Calculated properties

We ran PBEsol on Pd2AuGa (space group P42/mmc) and found that its density of states N(E) averaged over approximately EF ± 0.4 eV is 0.322 states/eV per atom.